First-principles data

1. cubic SrLa3Mn4O12 [Im-3m]: r2SCAN+U interband ε2 (0.5 eV) 2.8, interband ε2 (0.75 eV) 2.6, interband ε2 (1 eV) 2.7, interband ε2 (1.25 eV) 3.1, interband ε2 (1.5 eV) 3.9, interband ε2 (2 eV) 3.2
2. hexagonal SnNb3Se6 [P6_322]: r2SCAN interband ε2 (3 eV) 13, interband ε2 (5 eV) 11
3. Ba4BiOTe [Cmcm]: r2SCAN+rVV10 interband ε2 (0.5 eV) 7.9, interband ε2 (0.75 eV) 8.5, interband ε2 (1 eV) 4.2, interband ε2 (1.25 eV) 1.4, interband ε2 (1.5 eV) 0.92, interband ε2 (2 eV) 2.9
4. tetragonal K2Ga2Sn [I4/mmm]: r2SCAN interband ε2 (0.5 eV) 27, interband ε2 (0.75 eV) 20, interband ε2 (1 eV) 16, interband ε2 (1.25 eV) 7.4, interband ε2 (1.5 eV) 7.8, interband ε2 (2 eV) 21
5. tetragonal Sc3Ru5Si2 [P4/mbm]: r2SCAN interband ε2 (3 eV) 18, interband ε2 (5 eV) 12
6. rhombohedral V2ZnC [R3m]: r2SCAN interband ε2 (0.5 eV) 72, interband ε2 (0.75 eV) 46, interband ε2 (1 eV) 34, interband ε2 (1.25 eV) 30, interband ε2 (1.5 eV) 24, interband ε2 (2 eV) 19
7. orthorhombic Sr2AuIn2 [Amm2]: r2SCAN interband ε2 (0.5 eV) 55, interband ε2 (0.75 eV) 43, interband ε2 (1 eV) 41, interband ε2 (1.25 eV) 21, interband ε2 (1.5 eV) 12, interband ε2 (2 eV) 7.2
8. D019 Mg3Sn: r2SCAN interband ε2 (0.5 eV) 65, interband ε2 (0.75 eV) 58, interband ε2 (1 eV) 48, interband ε2 (1.25 eV) 43, interband ε2 (1.5 eV) 53, interband ε2 (2 eV) 27
9. tetragonal MnAu3Zn2 [P4/mmm]: r2SCAN interband ε2 (3 eV) 9.8, interband ε2 (5 eV) 4.7
10. tetragonal MnIrO4 [I4_1md]: r2SCAN+U interband ε2 (0.5 eV) 25, interband ε2 (0.75 eV) 21, interband ε2 (1 eV) 12, interband ε2 (1.25 eV) 10, interband ε2 (1.5 eV) 7.6, interband ε2 (2 eV) 4.5
11. tetragonal La2Cu4Ge3Si [P-4m2]: r2SCAN interband ε2 (3 eV) 13, interband ε2 (5 eV) 8.1
12. CrMnCuAu [I-4m2]: r2SCAN interband ε2 (0.5 eV) 13, interband ε2 (0.75 eV) 8.6, interband ε2 (1 eV) 15, interband ε2 (1.25 eV) 22, interband ε2 (1.5 eV) 21, interband ε2 (2 eV) 19